First-principles data

| crystal | space group | system | theory | volume per atom [A^3/atom] |
|---|---|---|---|---|
| K$_2$PtC$_2$ | P$\bar{3}$m1 | +1% biaxial strain parallel to (0001) | DFT (PBEsol) | 23.9 |